Simulation summary

HISS predicts that H_i near the Al2O3/Al0.25Ga0.75N(0001) interface (5.0 Å into the Al0.25Ga0.75N from interface 2, the N face, (000-1), of Al0.25Ga0.75N against Al2O3, bonded to 1 N at charge +1, bonded to 2 Al + 1 Ga at charge -1) (remark: one site in one model; shallow levels aren't counted) has a q(EF = E_VBM), Al0.25Ga0.75N of 1 e and a stable charge state at the CBM of Al0.25Ga0.75N of -1 e.
r²SCAN predicts that an Ge atom on the Ga site of a Ga dangling bond backed by three N, near the interface of SiO2 on the polar faces of Al0.25Ga0.75N (0.5 Å from interface 1 on the Al0.25Ga0.75N side, metal-face Al0.25Ga0.75N(0001) in contact with SiO2) (remark: one site in one model; shallow levels aren't counted; the defect moves or rebonds away from this site; includes a wider rearrangement of the stack) has a q(EF = E_VBM), Al0.25Ga0.75N of 2 e and a stable charge state at the CBM of Al0.25Ga0.75N of 0.00 e.